When unstrained GeS2 (orthorhombic, Fdd2) is measured, the density is 2.94 g/cm³ (287 K). When GeS2 in P3121, no. 152 ((0001) plane strained biaxially by +1.5%) is calculated with HSE06 hybrid DFT, the cell length a is 6.002 angstrom, the cell parameter along the c axis is 6.979 angstrom, the density is 3.128 g/cm3, the avg. NN distance rNN is 2.229 angstrom, the minimum first-shell coordination distance d_min of Ge is 2.229 angstrom and the longest Ge bond length in the first coordination shell is 2.244 angstrom.
We ran r²SCAN+D3(BJ) on Sr2AuSb in Amm2 (remark: doubtful: it includes the strain energy of another functional's geometry) and found that its ΔHf is -1.0 eV atom⁻¹.